Calculated properties

Q: What does r²SCAN give for EuNb2V2O11 in R-3m?
A: The quadrupole coupling size (Nb) is 8.26 MHz, the highest NQR line (Nb) is 1.38 MHz, the field gradient Vzz (V) is 0.53 ×10²¹ V/m², the field gradient's asymmetry (V) is 0.05, the quadrupole coupling size (V) is 0.661 MHz and the highest NQR line (V) is 0.142 MHz.

Q: What does r²SCAN give for Ca4AuZn2 in I4/mmm?
A: The quadrupole coupling size (Zn) is 2.84 MHz and the highest NQR line (Zn) is 0.761 MHz.

Q: What does r2SCAN+rVV10 give for AsBaCuSe3 in P2_1/m?
A: The quadrupole coupling size (Cu) is 8.67 MHz, the highest NQR line (Cu) is 4.45 MHz, the field gradient Vzz (As) is -4.62 ×10²¹ V/m², the field gradient's asymmetry (As) is 0.37, the quadrupole coupling size (As) is 34.8 MHz and the highest NQR line (As) is 17.8 MHz.

Task: estimate the r²SCAN result for ZrCuSn in Pnma.
Answer: quadrupole coupling size (Cu) 7.15 MHz, highest NQR line (Cu) 3.90 MHz, field gradient Vzz (Sn) 8.17 ×10²¹ V/m² and field gradient's asymmetry (Sn) 0.10

Q: What does r²SCAN give for AcO4ScSr in I4mm?
A: The quadrupole coupling size (Sc) is 23.5 MHz, the highest NQR line (Sc) is 5.04 MHz, the field gradient Vzz (Ac) is -30.0 ×10²¹ V/m² and the field gradient's asymmetry (Ac) is 0.00.

Q: What does r2SCAN+rVV10 give for C8H10CoN4O6S2 in P-1?
A: The quadrupole coupling size (S) is 34.7 MHz and the highest NQR line (S) is 17.9 MHz.

Task: estimate the r²SCAN result for CuLaZr2 in P4mm.
Answer: quadrupole coupling size (Cu) 13.5 MHz and highest NQR line (Cu) 6.73 MHz

Task: estimate the r²SCAN result for Pd8Bi2As in P4/mmm.
Answer: quadrupole coupling size (As) 19.4 MHz and highest NQR line (As) 9.71 MHz

Q: What does r2SCAN+U+rVV10 give for CuIBr in P21/c?
A: The quadrupole coupling size (I) is 1537 MHz, the highest NQR line (I) is 445 MHz, the field gradient Vzz (Br) is -17.0 ×10²¹ V/m², the field gradient's asymmetry (Br) is 0.86, the quadrupole coupling size (Br) is 127 MHz and the highest NQR line (Br) is 70.8 MHz.

Q: What does r2SCAN+U give for CaO10Si4V in P4/ncc?
A: The quadrupole coupling size (V) is 17.4 MHz, the highest NQR line (V) is 3.51 MHz, the field gradient Vzz (Si) is -3.33 ×10²¹ V/m² and the field gradient's asymmetry (Si) is 0.27.

Task: estimate the r²SCAN result for GaNi8Sb2 in C2/m.
Answer: quadrupole coupling size (Sb) 130 MHz and highest NQR line (Sb) 34.9 MHz

Task: estimate the r²SCAN result for MgRuPtGa in Pmmm.
Answer: quadrupole coupling size (Ru) 29.5 MHz, highest NQR line (Ru) 8.57 MHz, field gradient Vzz (Ga) -5.74 ×10²¹ V/m², field gradient's asymmetry (Ga) 0.44, quadrupole coupling size (Ga) 23.7 MHz and highest NQR line (Ga) 12.2 MHz

Task: estimate the r2SCAN+rVV10 result for CdCsGdS3 in Cmcm.
Answer: quadrupole coupling size (Gd) 241 MHz, highest NQR line (Gd) 133 MHz, field gradient Vzz (Cd) -8.95 ×10²¹ V/m² and field gradient's asymmetry (Cd) 0.12

Q: What does r²SCAN give for Ge2IrLaMn in I-4m2?
A: The quadrupole coupling size (Mn) is 4.94 MHz, the highest NQR line (Mn) is 1.47 MHz, the field gradient Vzz (Ge) is 7.96 ×10²¹ V/m², the field gradient's asymmetry (Ge) is 0.66, the quadrupole coupling size (Ge) is 37.7 MHz and the highest NQR line (Ge) is 6.06 MHz.

Task: estimate the r²SCAN result for Sr2Pt6AlB in R-3m.
Answer: quadrupole coupling size (Al) 15.8 MHz, highest NQR line (Al) 4.73 MHz, field gradient Vzz (B) -0.19 ×10²¹ V/m², field gradient's asymmetry (B) 0.00, quadrupole coupling size (B) 0.186 MHz and highest NQR line (B) 0.093 MHz

Q: What does r²SCAN give for As2IrMg2Ni in Ibam?
A: The quadrupole coupling size (Ni) is 8.90 MHz, the highest NQR line (Ni) is 4.62 MHz, the field gradient Vzz (As) is -10.6 ×10²¹ V/m², the field gradient's asymmetry (As) is 0.23, the quadrupole coupling size (As) is 80.0 MHz and the highest NQR line (As) is 40.3 MHz.

Q: What does r²SCAN give for TiMnPd14 in P4/mmm?
A: The quadrupole coupling size (Mn) is 0.390 MHz and the highest NQR line (Mn) is 0.117 MHz.

Task: estimate the r2SCAN+rVV10 result for AlBa3ClS4 in Pnma.
Answer: quadrupole coupling size (Cl) 4.39 MHz and highest NQR line (Cl) 2.48 MHz

Task: estimate the r²SCAN result for LaPdAuSn2 in P21/m.
Answer: quadrupole coupling size (Pd) 16.9 MHz and highest NQR line (Pd) 4.76 MHz

Task: estimate the r²SCAN result for CrPdPt4 in Pmmm.
Answer: quadrupole coupling size (Pd) 31.6 MHz and highest NQR line (Pd) 8.66 MHz

Task: estimate the r²SCAN result for Ba2H6Ni in Cmce.
Answer: quadrupole coupling size (Ni) 7.30 MHz and highest NQR line (Ni) 3.80 MHz

Task: estimate the r²SCAN result for AlMo4Se8 in F-43m.
Answer: quadrupole coupling size (Mo) 1.29 MHz and highest NQR line (Mo) 0.361 MHz

Task: estimate the r²SCAN result for Hf2ZnZr in P4/mmm.
Answer: quadrupole coupling size (Zr) 5.18 MHz, highest NQR line (Zr) 1.55 MHz, field gradient Vzz (Zn) -1.70 ×10²¹ V/m², field gradient's asymmetry (Zn) 0.00, quadrupole coupling size (Zn) 5.01 MHz and highest NQR line (Zn) 1.50 MHz

Task: estimate the r2SCAN+rVV10 result for Cl2GdH in P6_3/mmc.
Answer: quadrupole coupling size (H) 0.037 MHz, highest NQR line (H) 0.028 MHz, field gradient Vzz (Cl) 0.34 ×10²¹ V/m², field gradient's asymmetry (Cl) 0.03, quadrupole coupling size (Cl) 0.668 MHz and highest NQR line (Cl) 0.334 MHz